Calculated properties

According to rev-vdW-DF2, CoCp(CO)2 adsorbed on Si-terminated CoSi2(111) precovered with 16.1 Si per nm² (1.49 nm² cell) has a d(Co_ads–Si_surf), shortest of 2.33 Å, a d(C_ads–Si_surf), shortest of 2.08 Å, a longest Co-C bond length in the adsorbate of 2.15 Å, a longest intra-adsorbate C-C bond length of 1.43 Å and a longest C-O bond length in the adsorbate of 1.19 Å.